First-principles data

Q: What does HSE06 give for an O vacancy with added N near the interface of amorphous Al2O3 on β-Ga2O3(-201) (1.1 Å into the amorphous Al2O3 from interface 1) (remark: one site in one model; a metastable level; this method missed its lab check)?
A: The E(+2/+1) − E_V(β-Ga2O3) is 2.11 eV and the E(+1/0) − E_V(β-Ga2O3) is 1.81 eV.

Q: What does r2SCAN give for interstitial H near the interface of amorphous SiO2 on β-Ga2O3(-201) (1.5 Å into the amorphous SiO2 from interface 2, bonded to 1 O at charge +1, bonded to 1 Ga at charge -1) (remark: one site in one model; the same calculation in HSE06 missed its lab check)?
A: The E(+1/-1) − E_V(β-Ga2O3) is 2.76 eV.